| Crystal | Symmetry | Theory | Remark | Highest zone-center phonon frequency [cm-1] |
|---|---|---|---|---|
| Al$_{2}$CO (aluminium monoxycarbide) | P$\bar{4}$m2, No. 115 | PBEsol | without LO-TO splitting | 797 |